## C1 Sc3 Si1 in Cmcm, orthorhombic
r2SCAN results
average interband ε₂ between 800 and 2500 nm: 13

## BaCa3Ni in Pm-3m
r2SCAN results
average interband ε₂ between 800 and 2500 nm: 24

## Ge3 Se2 Te1 Y6 in C2/m, monoclinic
r2SCAN+rVV10 results
average interband ε₂ between 800 and 2500 nm: 13

## As2 La1 Rh2 in I4/mmm, tetragonal
r2SCAN results
average interband ε₂ between 800 and 2500 nm: 34

## La1 Ru3 Si2 in P6/mmm, hexagonal
r2SCAN results
average interband ε₂ between 800 and 2500 nm: 26

## ordered Hf0.5Zr0.5ZnGa in P-3m1, trigonal
r2SCAN results
average interband ε₂ between 800 and 2500 nm: 21

## S2 Ta1 V5 in Immm, orthorhombic
r2SCAN results
average interband ε₂ between 800 and 2500 nm: 44

## Ga5 Ir1 Sc3 in Amm2, orthorhombic
r2SCAN results
average interband ε₂ between 800 and 2500 nm: 28

## Ag1 La1 Pt1 in Pmma, orthorhombic
r2SCAN results
average interband ε₂ between 800 and 2500 nm: 26

## Ba1 Ga1 In2 Sn1 in Imm2, orthorhombic
r2SCAN results
average interband ε₂ between 800 and 2500 nm: 27

## In1 Ir2 Ta2 in P4/mbm, tetragonal
r2SCAN results
average interband ε₂ between 800 and 2500 nm: 33

## VCrB2 in Amm2
r2SCAN results
average interband ε₂ between 800 and 2500 nm: 35

## N4 Nb2 Y1 in Cmcm, orthorhombic
r2SCAN results
average interband ε₂ between 800 and 2500 nm: 4.7

## Ag1 Te1 in C2/m, monoclinic
r2SCAN+rVV10 results
average interband ε₂ between 800 and 2500 nm: 7.3

## Bi3 N2 Sr9 in P-3m1, trigonal
r2SCAN+rVV10 results
average interband ε₂ between 800 and 2500 nm: 8.2

## Sc1 Te4 Zr1 in P2/m, monoclinic
r2SCAN+rVV10 results
average interband ε₂ between 800 and 2500 nm: 9.7

## B2 Ni3 Ru1 in C2/m, monoclinic
r2SCAN results
average interband ε₂ between 800 and 2500 nm: 55

## C2 Cu1 Ga1 Ti4 in P-6m2, hexagonal
r2SCAN results
average interband ε₂ between 800 and 2500 nm: 33

## Ca4 Ga2 N1 in I4_1/amd, tetragonal
r2SCAN results
average interband ε₂ between 800 and 2500 nm: 11

## Ni1 Sc2 Se1 in Cmcm, orthorhombic
r2SCAN results
average interband ε₂ between 800 and 2500 nm: 20

## Ir2 La2 Sn1 in Immm, orthorhombic
r2SCAN results
average interband ε₂ between 800 and 2500 nm: 28

## Ta2NbMn in P4/mmm
r2SCAN results
average interband ε₂ between 800 and 2500 nm: 34

## Sr2Pt4AuAs3 in P-4m2
r2SCAN results
average interband ε₂ between 800 and 2500 nm: 21

## Ga3 Hf4 in P6/mmm, hexagonal
r2SCAN results
average interband ε₂ between 800 and 2500 nm: 36